| compound | symmetry | system | theory | E_vac − E_VBM [eV] |
|---|---|---|---|---|
| Mn2Ag2AlS6(010) | C2/m | 10.1 Å film | HSEsol | 5.89 |
| LiO2Cl | P42/ncm | two-dimensional (2D) nanosheet, 2 layers | DFT-LDA | 4.93 |
| ordered Rb0.5Na0.5HgBr3(11-20) | R-3 | 10.7 Å film | GGA-PBEsol | 6.72 |
| ordered Ga0.2Al0.8P0.4As0.6(11-20) | R3m | 5.9 Å film | GGA-PBEsol | 5.43 |
| Na2TiO3 | - | film with its surfaces parallel to the (001) planes, about 8 Å thick | r²SCAN | 5.30 |
| Pb2SnSeTe2(11-20) | P3m1 | 11.1 Å film | optB86b-vdW | 4.76 |
| CsCaMnCl6(100) | C2 | 13.8 Å film | r²SCAN | 7.04 |
| ordered InAs0.5Sb0.5(110) | Pmc21 | 7.7 Å film | TM | 4.79 |
| Ga2AlBAs4 | R3m | (11-20) surface, 5.8 Å film | sX-LDA | 5.13 |
| N2SI2 | P21/c | two-dimensional (2D) nanosheet, 1 layer | MS1 | 5.73 |
| CoSBr | C2/m | two-dimensional (2D) nanosheet, 2 layers | r²SCAN+rVV10 | 5.96 |
| ordered In0.4Al0.6P0.4As0.6(100) | C2 | 4.5 Å film | r²SCAN+SOC | 4.91 |
| ordered Cd0.6Zn0.4S0.6Te0.4(010) | Cm | 4.2 Å film | AM05 | 5.71 |
| Ba2CdZnO2S2 | P3m1 | (11-20) surface, 8.2 Å film | HSE | 5.11 |
| La2LuScO6(11-20) | P3m1 | 7.4 Å film | sX-LDA | 5.23 |
| Rb2P2MnS6(010) | P21/c | 6.1 Å film | GGA-PBEsol | 3.83 |